Q: What does DD-PBE0 on HSE06 geometries give for the oxygen vacancy next to hafnium-site niobium (VO–NbHf) in monoclinic hafnium oxide [P21/c, monoclinic] (charge -2, spin 1/2, on the O site with 4 Hf at a mean 2.20 Å, about C1 symmetry, nucleus: Nb with 6 O at 2.08 to 2.36 Å, part of the defect and with the most spin) (remark: not checked against measurements)?
A: The CQ(⁹³Nb) is -31.7 MHz.